Ge(100)-(2×1), with one F on each dimer atom, etch step (*Ge)2(*GeF)GeF + HF(g) → (*Ge)2GeF2 + *GeHF (HF breaking the Ge-Ge dimer bond), 1.28 nm² cell
functional: rev-vdW-DF2//r²SCAN+rVV10
remark: not checked against measurements
binding energy of the reactant to the surface (negative if bound): -0.50 eV

AlN(0001), with three F for every four top Al atoms, ligand transfer F* + BCl3 → Cl* + BFCl2, which hands Cl to a top Al atom (originally bonded to 3 N and 3 F), 1.33 nm² cell
functional: HSE06-D3(BJ)//r²SCAN+rVV10
remark: not checked against measurements; the polar slab has an unscreened field
initial-state adsorption energy E_ads (negative values indicate binding): -2.37 eV
energy of the separated products relative to the separated reactants: -0.72 eV
E(adsorbed products) − E(separated reactants): -2.51 eV
desorption energy of the gaseous reaction product: 1.78 eV

α-cristobalite SiO2(101) with 4.9 single silanols per nm², reaction Sn-O-H* + TiCl4 → Sn-O-TiCl3* + HCl (next cycle's ligand exchange; following O-H* + SnCl4 → O-SnCl3* + HCl and then O-SnCl3* + H2O → O-SnCl2(OH)* + HCl and then O-SnCl2(OH)* + H2O → O-SnCl(OH)2* + HCl and then O-SnCl(OH)2* + H2O → O-Sn(OH)3* + HCl; the grafted Sn is bonded to one O and one OH of the surface), 1.63 nm² cell
functional: HSE06-D3(BJ)//r²SCAN+rVV10
remark: not checked against measurements; the starting surface has a lower form
initial-state adsorption energy ΔE_ads (negative if energetically favourable): -1.12 eV
E_rxn (non-interacting reactants to non-interacting products): -0.34 eV
reaction energy from separated reactants to separated products at the most favorable site found: -0.53 eV
energy change on going from infinitely separated reactants to surface-bound products, before any desorb: -0.77 eV
ΔE for desorption of the volatile product: 0.42 eV

non-crystalline Al2O3 with 7.2 F atoms per square nanometre, ligand transfer F* + GaCl3 → Cl* + GaFCl2, which hands Cl to a top Al atom (originally bonded to 2 O and 2 F), in-plane supercell area: 1.11 nm2
functional: r²SCAN+rVV10
remark: not checked against measurements; one patch of a glass that a learned potential made; the surface is metastable, as it has a lower form
initial-state adsorption energy E_ads (negative values indicate binding): -1.55 eV
energy of the separated products relative to the separated reactants: 0.58 eV
E(adsorbed products) − E(separated reactants): -0.50 eV
desorption energy of the gaseous reaction product: 1.09 eV

fluorinated m-ZrO2(-111) with 18.0 F/nm², ligand transfer F* + SiCl4 → Cl* + SiFCl3, which hands Cl to a top Zr atom (originally bonded to 5 F and 3 O; already with 2 Cl in place of as many F), in-plane supercell area: 1.33 nm2
functional: r²SCAN+rVV10
remark: not checked against measurements; the starting surface has a lower form; the surface is metastable, as it has a lower form
initial-state adsorption energy E_ads (negative values indicate binding): -0.48 eV
energy of the separated products relative to the separated reactants: 0.26 eV
E(adsorbed products) − E(separated reactants): -0.11 eV
desorption energy of the gaseous reaction product: 0.37 eV

β-Si3N4(10-10) with surface group densities of 4.5 nm⁻² for NH2 and 4.5 nm⁻² for NH, etch step (*N)3Si(NH2) + HCl(g) → (*N)2SiCl(NH2) + *NH (HCl breaking the Si-N back bond), lateral cell size: 1.32 nm²
functional: HSE06-D3(BJ)//r²SCAN+rVV10 with a CCSD(T) cluster correction
remark: not checked against measurements; a proton is already shared or passed in the adsorbed state
binding energy of the reactant to the surface (negative if bound): -1.38 eV

Si(110) surface with each topmost Si atom bonded to one H atom, etch step F2(g) → F (on the site's neighbour Si) + F (on the site's own Si), with the surface's Si-Si parted (the first reaction of F2 near the Si-Si back bond of (*Si)(*SiH)SiF2; once the site has reacted with 1 HF), lateral cell size: 1.25 nm²
functional: HSE06-D3(BJ)//r²SCAN+rVV10 with a ωB97M-V cluster correction
remark: not checked against measurements; its electronic state is in doubt
binding energy of the reactant to the surface (negative if bound): -0.08 eV

fluorine-passivated Si0.5Ge0.5(100)-2×1 surface with a single F bonded to every dimer atom, etch step (*Ge)(*Si)(*SiF)GeF + HF(g) → (*Si)(*SiF)GeF2 + *GeH (HF breaking the Ge-Ge back bond), Ge bound before reaction to one F (1.75 Å), two Si (2.40 and 2.47 Å) and another Ge (2.43 Å), of which the 2.43 Å bond breaks, 1.22 nm² in-plane cell
functional: HSE06-D3(BJ)//r²SCAN+rVV10
remark: not checked against measurements; one random arrangement of the alloy
binding energy of the reactant to the surface (negative if bound): -0.46 eV
product energy relative to the separated reactants: 0.44 eV

fluorinated anatase TiO2(101) (5.2 terminal F nm⁻², 5.2 bridging F nm⁻²), etch step *TiF2 + HCl(g) → *TiF2-Cl + H (on 1 O) (HCl splitting its H-Cl bond), lateral cell size: 1.16 nm²
functional: rev-vdW-DF2//r²SCAN+rVV10
remark: not checked against measurements
binding energy of the reactant to the surface (negative if bound): -0.16 eV
product energy relative to the separated reactants: 1.05 eV
energy change for the same dissociation from isolated reactants to the lowest-energy product found, in any bonding arrangement: 0.83 eV

H-passivated diamond(111), reaction SiH3(g) + H* → SiH4(g) (abstraction by a radical) at a surface C atom, 0.88 nm² simulation cell
functional: rev-vdW-DF2//r²SCAN+rVV10
remark: not checked against measurements
binding energy before reaction (negative if bound): -0.18 eV
reaction energy with both reactants and products at infinite separation: 0.44 eV
reaction energy excluding product desorption (separated reactants to adsorbed products): 0.28 eV
energy cost of desorbing the gaseous product from the surface: 0.16 eV

β-ZrF4 (-111) surface, ligand transfer F* + TiCl4 → Cl* + TiFCl3, which hands Cl to a top Zr atom (originally bonded to 6 F), in-plane supercell area: 1.80 nm2
functional: ωB97M-V//r²SCAN+rVV10
remark: not checked against measurements
initial-state adsorption energy E_ads (negative values indicate binding): -0.54 eV
energy of the separated products relative to the separated reactants: 0.06 eV
E(adsorbed products) − E(separated reactants): -0.67 eV
desorption energy of the gaseous reaction product: 0.73 eV

H-passivated GaN(0001) (2×2) surface with N adatoms, reaction Ga(CH3)3(g) + H* → Ga(CH3)2* + CH4(g) (exchange with a surface group; the molecule's C atom bonds to the surface group's H atom, and the rest of the molecule stays on the surface) at a surface N adatom, 1.05 nm² simulation cell
functional: ωB97M-V//r²SCAN+rVV10
remark: not checked against measurements
binding energy before reaction (negative if bound): -0.67 eV

stepped 4H-SiC(000-1) surface with bilayer steps, H-terminated except at the reaction site, reaction H(g) + F* → HF(g) (abstraction by a radical) at a surface Si atom at a step's edge, Si-H at a neighbouring site, 2.62 nm² periodic surface cell
functional: rev-vdW-DF2//r²SCAN+rVV10
remark: not checked against measurements
binding energy before reaction (negative if bound): -0.09 eV
reaction energy excluding product desorption (separated reactants to adsorbed products): 0.09 eV
energy cost of desorbing the gaseous product from the surface: 0.41 eV

hydroxylated HfO2(001) of the monoclinic phase, with 7.6 bridging OH groups per nm², reaction O-AlMe2* + H2O → O-AlMe(OH)* + CH4 (co-reactant's ligand exchange; following O-H* + AlMe3 → O-AlMe2* + CH4; the grafted Al is bonded to two O and one OH of the surface), computational cell spanning 1.06 nm^2
functional: HSE06-D3(BJ)//r²SCAN+rVV10
remark: not checked against measurements
initial-state adsorption energy ΔE_ads (negative if energetically favourable): -1.00 eV
E_rxn (non-interacting reactants to non-interacting products): -1.46 eV
reaction energy from separated reactants to separated products at the most favorable site found: -2.41 eV
energy change on going from infinitely separated reactants to surface-bound products, before any desorb: -1.73 eV
ΔE for desorption of the volatile product: 0.27 eV

bare InP(110), etch step COF2(g) → COF (on 1 P) + F (on 1 In) (COF2 breaking its C-F bond), 1.47 nm² cell
functional: r²SCAN+rVV10
remark: not checked against measurements; the adsorbed state is a chemically bound adduct; the path starts from an adduct
initial-state adsorption energy E_ads (negative values indicate binding): -0.72 eV

otherwise clean AlAs(110), reaction H2(g) + Cl* → H* + HCl(g) (exchange with a surface group; the molecule's H atom bonds to the surface group's Cl atom, and the rest of the molecule stays on the surface) at a surface Al atom, a neighbouring As bears H, 1.36 nm² cell
functional: r²SCAN+rVV10
remark: not checked against measurements
binding energy before reaction (negative if bound): -0.15 eV
reaction energy with both reactants and products at infinite separation: 1.60 eV

fluorinated β-Ga2O3(010), θ(F) = 11.6 nm⁻², ligand transfer F* + SiF3Cl → Cl* + SiF4, which hands Cl to a top Ga atom (originally bonded to 3 F and 2 O), in-plane supercell area: 1.37 nm2
functional: r²SCAN+rVV10
remark: not checked against measurements; the surface is metastable, as it has a lower form
initial-state adsorption energy E_ads (negative values indicate binding): -0.94 eV
E(adsorbed products) − E(separated reactants): -0.68 eV